Computed values

Compound; System; Method; Remark; Result
α-cristobalite SiO2(101) with 4.9 single silanols per nm²; "N atom (in H3N2Ru; bonded to 2 H, N and Ru) of the adsorbed product of the step O-Ru(C5H5)* + N2H4 → O-Ru(NHNH2)* + CpH (earlier: RuCp2 binds at O-H and loses Cp as CpH), coverage 0.61 per nm²"; r2SCAN ΔSCF on r2SCAN+rVV10 geometries; "its lab check passed, but had no case like this; the product may have lower forms"; nitrogen 1s ionisation energy referred to the adsorbate-free surface's vacuum level after calibration against a single measured line 407.39 eV
amorphous Si3N4 slab terminated by NH2 (4.3 nm⁻²) and NH (4.3 nm⁻²); "N atom (bonded to 2 C and Mo; 3.1 Å above the adsorbate-free surface's top heavy atom; one of 2 alike) of intact adsorbed Mo(NMe2)4, coverage 0.86 per nm²"; r2SCAN ΔSCF on r2SCAN+rVV10 geometries; "its lab check passed, but had no case like this; one small patch, and a learned potential made the glass; the surface is metastable, as it has a lower form; partly dissociated, with a bond stretched by over 18%; a bond of the surface opens"; "nitrogen 1s ionisation energy referred to the adsorbate-free surface's vacuum level after calibration against a single measured line 402.99 eV; XPS chemical shift of N 1s from the substrate component 1.97 eV; initial-state component of the N 1s binding energy shift with respect to the substrate line 2.13 eV; relaxation contribution to the N 1s chemical shift with respect to the substrate peak -0.16 eV"